First-principles data

At the DFT-PBEsol level, CaPdSi2Ge in I4mm shows a formation energy from the elements of -0.56 eV per atom.
At the HSE03 level, FeCo9Pd2 in P3m1 shows a magnetic moment per atom of 1.85 μB/atom.
At the mTASK level, LaVNO in P4/mmm shows a magnetic moment per atom of 0.00 μB/atom.
According to DFT (r2SCAN), Co₇Au in Fm3̄m (fixed Co₇Cu cell) has a mean nearest-neighbour distance of 2.488 Å and an average Au-site bond length (12 nearest neighbors) of 2.488 Å.
At the DFT-PBEsol level, Co₇Pd in P6̄m2 (+1% biaxial strain parallel to (101̄0), zero out-of-plane strain) (remark: doubtful) shows a strain energy E_s of 3.494 meV per atom.
At the DFT-PBEsol level, IrCo3 in Pm-3m (on the lattice of IrPd3) (remark: doubtful) shows a density of states within about 0.2 eV of the Fermi energy of 1.433 states/eV per atom.
At the DFT-PBEsol level, CuCNS in P6₃mc shows an electron band mass of 0.77 mₑ.
According to vdW-DF2, ZrNi₂Hg₃ in P6/mmm has a formation energy from the elements of 0.55 eV per atom.
According to EV93, C₆H₁₀Se₆ in C2 (at 6 GPa) has a calculated energy gap of 0.87 eV.
According to r2SCAN+rVV10, LaInH₆ in R3̄m has a density of states within about 0.2 eV of the Fermi energy of 0.088 states/eV per atom.
At the PET-OMat-S (machine-learned potential) level, Zr2IrCo in P4/mmm (remark: without LO-TO splitting) shows a highest optical phonon frequency at Γ of 206 cm⁻¹.
According to MACE-MPA-0 (machine-learned potential), Mo₅Pt₄Mn in P4/mmm has a lowest zone-center optical phonon frequency (negative if imaginary) of 43.56 cm⁻¹.
According to DFT-PBEsol, β1-K₂UF₆ (remark: without LO-TO splitting) has a highest optical phonon frequency at Γ of 450 cm⁻¹.
According to DFT-PBEsol, Cs₃TbF₆ in Fm3̄m has a maximum site-projected spin moment of 5.801 μB.
According to MS-PBEl, magnetite (Fe₃O₄) (sheared by +4.5% between the [110] and [001] axes) has a magnetic moment per atom of 0.57 μB/atom. Experimentally, unstrained Fe3O4 (magnetite, Fd-3m) has a saturation moment per atom of 0.586 μB (0 K).
At the hybrid DFT (HSE06) level, Au₂InAlSSe₃ in P1 shows a formation energy from the elements of -0.57 eV per atom.